First-principles data

bond-breaking step MoO2F2* → MoOF2* + O* on aluminum-precovered molybdenum (110), 14.3 Al nm⁻², simulation cell of 1.12 nm² in the surface plane | harmonic transition-state theory on r2SCAN+rVV10//rev-vdW-DF2 (remark: the same calculation in rev-vdW-DF2 missed its lab check on clean surfaces' barriers; may be too fast, as any rise to the separated fragments isn't counted) | log10 of the reactive sticking probability at 300 °C: 0.0
reaction Rh(acac)(cod)* → Rh(cyclo[CH2CH2CHCHCH2CHCHCH])(acac)* + H* on Rh(211) precovered with 7.9 NH per nm², 1.78 nm² cell, acac: acetylacetonate, cod: 1,5-cyclooctadiene | harmonic transition-state theory on optB88-vdW//rev-vdW-DF2 (remark: the same calculation in rev-vdW-DF2 missed its lab check on clean surfaces' barriers; the surface itself rearranges; any barrier to entering the layer is left out; may be too fast, as any rise to the separated fragments isn't counted) | base-10 logarithm of the reaction probability per incident gas molecule at 300 °C, if not blocked by the layer: -3.1
the reaction Al(CH3)3* → Al(CH3)2* + CH3* on Ru(0001) precovered with 2.5 acac per nm², 1.59 nm² cell, acac: acetylacetonate | harmonic transition-state theory on rev-vdW-DF2 (remark: this method missed its lab check on clean surfaces' barriers; the barrier may be too low, as DFT didn't follow the whole path; any barrier to entering the layer is left out; the saddle is mainly another motion than the bond's breaking; may be too fast, as any rise to the separated fragments isn't counted) | base-10 logarithm of the reaction probability per incident gas molecule at 300 °C, if not blocked by the layer: -0.2
reaction NiCp2* → Ni(Cp)* + (Cp)* on Ni/Si-terminated NiSi(111) precovered with 5.2 CH3 per nm², simulation cell of 1.54 nm² in the surface plane | harmonic transition-state theory on RPBE//rev-vdW-DF2 (remark: a lower path, on which other bonds change too, may exist; DFT didn't follow the whole path; the saddle is mainly another motion than the bond's breaking; may be too fast, as any rise to the separated fragments isn't counted) | base-10 logarithm of the reaction probability per incident gas molecule at 300 °C, if not blocked by the layer: -40.4
dissociation of adsorbed SiH2I2 into adsorbed SiHI2 and adsorbed H on the Si-terminated (011) surface of PtSi (b < a < c setting) precovered with 10.1 F per nm², simulation cell of 1.58 nm² in the surface plane | harmonic transition-state theory on optB88-vdW//rev-vdW-DF2 (remark: the same calculation in rev-vdW-DF2 missed its lab check on clean surfaces' barriers; the layer has a lower arrangement that the search missed; the surface itself rearranges; counts from the reactant's rearranged layer; the top may be too high, as its layer is in a higher form than the reactant's; may include a further rebuilding of the surface; any barrier to entering the layer is left out) | base-10 logarithm of the reaction probability per incident gas molecule at 300 °C, if not blocked by the layer: -3.3
reaction Ir(EtCp)(chd)* → Ir(EtCp)* + chd* on Ir(111) precovered with 5.6 NH per nm², 1.61 nm² cell, chd: 1,3-cyclohexadiene | harmonic transition-state theory on r2SCAN+rVV10//rev-vdW-DF2 (remark: the same calculation in rev-vdW-DF2 missed its lab check on clean surfaces' barriers; the surface itself rearranges; counts from the reactant's rearranged layer; the top may be too high, as its layer is in a higher form than the reactant's; the search may have missed a lower arrangement of the layer; DFT didn't follow the whole path; may be too fast, as any rise to the separated fragments isn't counted) | base-10 logarithm of the reaction probability per incident gas molecule at 300 °C, if not blocked by the layer: -16.4
the reaction SiHCl3* → SiHCl2* + Cl* on Si-terminated tetragonal WSi2(112) precovered with 14.5 Si per nm², 1.24 nm² cell | harmonic transition-state theory on optB88-vdW//rev-vdW-DF2 (remark: the same calculation in rev-vdW-DF2 missed its lab check on clean surfaces' barriers; the search may have missed a lower arrangement of the layer; the saddle is mainly another motion than the bond's breaking) | log10 of the reactive sticking probability at 300 °C: -2.7
cyclo[CH2CHCHCH2CHCHCHCH]* → cyclo[CCH2CHCHCHCHCH2CH]* + H* on Al/Cu-terminated θ-CuAl2(101) | harmonic transition-state theory on RPBE//rev-vdW-DF2 | log10 of the reactive sticking probability at 300 °C: -18.9
TaF5* → TaF4* + F* step on TaSi2(10-12) with Si termination and 15.7 F per nm² preadsorbed, simulation cell of 1.53 nm² in the surface plane | harmonic transition-state theory on optB88-vdW//rev-vdW-DF2 (remark: the same calculation in rev-vdW-DF2 missed its lab check on clean surfaces' barriers; the layer has a lower arrangement that the search missed; the surface itself rearranges; counts from the reactant's rearranged layer; the search may have missed a lower arrangement of the layer; may include a further rebuilding of the surface; any barrier to entering the layer is left out; may be too fast, as any rise to the separated fragments isn't counted) | base-10 logarithm of the reaction probability per incident gas molecule at 300 °C, if not blocked by the layer: -2.3
MoOCl4(a) → MoOCl3(a) + Cl(a) on Si-terminated t-MoSi2(112) predosed to a coverage of 5.6 I atoms/nm², simulation cell of 1.24 nm² in the surface plane | harmonic transition-state theory on rev-vdW-DF2 (remark: this method missed its lab check on clean surfaces' barriers; the surface itself rearranges; the layer rearranges into a higher form than its reference, and a lower one may exist; the search may have missed a lower arrangement of the layer; any barrier to entering the layer is left out; may be too fast, as any rise to the separated fragments isn't counted) | base-10 logarithm of the reaction probability per incident gas molecule at 300 °C, if not blocked by the layer: 0.0
the reaction SiH2I2* → SiHI2* + H* on Si-terminated C54-TiSi2(111) precovered with 10.3 CH3 per nm², 1.36 nm² cell | harmonic transition-state theory on RPBE//rev-vdW-DF2 (remark: the layer has a lower arrangement that the search missed; the surface itself rearranges; counts from the reactant's rearranged layer; may include a further rebuilding of the surface; the barrier may be too low, as DFT didn't follow the whole path) | base-10 logarithm of the reaction probability per incident gas molecule at 300 °C, if not blocked by the layer: -23.0
reaction SiH3N(CH3)2* → N(CH3)2* + SiH3* on Co/Si-terminated CoSi(100) precovered with 3.2 Me-amd per nm², 1.56 nm² cell, Me-amd: N,N'-dimethylacetamidinate | harmonic transition-state theory on RPBE//rev-vdW-DF2 (remark: the layer has a lower arrangement that the search missed; only an estimate, as no saddle converged; may be too fast, as any rise to the separated fragments isn't counted) | base-10 logarithm of the reaction probability per incident gas molecule at 300 °C, if not blocked by the layer: -27.9